First-principles data

A F-on-P substitution in cubic GaP was studied in DFT-r2SCAN, where its minimum F–Ga interatomic distance in charge state -2 equals 1.91 Å and its magnitude of the F displacement from its lattice site for defect charge -2 equals 1.32 Å.